Calculated properties

bare α-quartz SiO2(0001) closed by siloxane bridges, etch step (*O)2SiF2 + HF(g) + NH3(g) → (*O)SiF3 + *OH + NH3(g) (HF breaking the Si-O back bond, with NH3 as the proton's relay; once the site has reacted with 2 HF), computational cell spanning 1.44 nm² in the surface plane; HSE06-D3(BJ)//r2SCAN+rVV10 with a ωB97M-V cluster correction (remark: not checked against measurements); co-adsorption energy of the two reactant molecules (negative if bound) -1.00 eV; energy of the separated products relative to the separated reactants -0.27 eV; reaction energy ΔE_r (free reactants to adsorbed products, desorption excluded) -0.99 eV